Simulation summary

Within PBEsol, orthorhombic O6 Pb2 Sn1 Ti1 (space group Amm2, orthorhombic) (remark: doubtful) is found to have a m$_{h}$* (harmonic average over directions) of 0.623 m0.